Simulation summary

formula	symmetry	method	result
LiMgGaSn	P4mm, no. 99	r2SCAN	density 4.61 g/cm³; energy above competing phases 116 meV/atom; cohesive energy 2.54 eV/atom; states at Fermi level 0.29 per eV per atom
Sn3O4	P21/c	r2SCAN+rVV10	density 6.17 g/cm³; energy above competing phases 25 meV/atom; cohesive energy 4.76 eV/atom